| Crystal | Symmetry | Case | Functional | Remark | Result |
|---|---|---|---|---|---|
| SrNi2In2 | C2/m | (001) surface, 9.6 Å film | HSE06 | - | calculated energy gap 0.00 eV |
| triclinic Pb2Cd6Se5Te3 | P1 | neutral Te vacancy (site 3 of 3), supercell of 32 atoms | HSE06 | - | mean outward displacement of first-shell atoms from the defect site -0.315 Å; largest host-atom relaxation distance 0.853 Å |
| orthorhombic La2PtPd2 | Immm | (001) surface, 12.1 Å slab | vdW-DF3-opt2 | - | average DOS within approximately ±0.2 eV of the Fermi level 0.713 states/eV per atom |
| monoclinic MgRuO4 | P2/c | (001) surface, 12.6 Å slab | r2SCAN | - | calculated energy gap 0.00 eV |
| ZrWMo2S8 | P3m1 | neutral Mo vacancy (site 1 of 2), 36-atom cell | rVV10 | doubtful: the cells may differ in a second way, such as a distortion that only some of them made, so their differences needn't come from the stated change | average DOS within approximately ±0.4 eV of the Fermi level 0.201 states/eV per atom |
| monoclinic Ca2N2S | C2/c | (010) surface, 3.9 Å slab | LDA | doubtful: it includes the strain energy of another functional's geometry | surface formation energy 0.90 J/m^2 |
| honeycomb layered Na3SbCo2O6 | - | (010) surface, 4.5 Å slab | r2SCAN | - | net spin moment 0.50 μB per atom |
| Ba5In2Sn | Fmmm | Zn substituting for Sn, 1 in 4 | r2SCAN+SOC | - | average DOS within approximately ±0.4 eV of the Fermi level 0.995 states/eV per atom |
| monoclinic InVO4 | C2/m | S substituting for O (site 1 of 5), 1 in 32 | B3PW91 | - | calculated widest gap in the density of states around EF 4.743 eV; calculated E_gap (HOMO-LUMO) 4.743 eV |
| Mg2ScZn | I4/mmm | Ta substituting for Sc, 1 in 10 | r2SCAN | - | average DOS within approximately ±0.4 eV of the Fermi level 0.446 states/eV per atom |
| SrAg2GaSi | - | slab model of the (100) surface, roughly 9 angstroms thick, using the ordered phase's crystallographic axes | PBEsol | - | electron work function 3.56 eV |
| orthorhombic Fr2ZnCdAs2 | Amm2 | - | PET-MAD-S 1.6 (machine-learned potential) | - | average volume per atom 34.3 Å³/atom |
| monoclinic Cs2SrZn2Se4 | C2/m | - | WC | - | calculated lowest direct bandgap 1.692 eV |
| monoclinic Au4In5Sn3 | Cm | Cd incorporated on the In sublattice (site 3 of 5), 1-in-15 replacement | r2SCAN | - | average DOS within approximately ±0.4 eV of the Fermi level 0.319 states/eV per atom |
| monoclinic Mg2Y2Cu | C2/c | - | r2SCAN | - | average DOS within approximately ±0.4 eV of the Fermi level 0.802 states/eV per atom |
| monoclinic Ge5Se6 | C2/m | neutral Ge vacancy (site 1 of 3), supercell of 33 atoms | SG4 | - | average DOS within approximately ±0.4 eV of the Fermi level 0.441 states/eV per atom |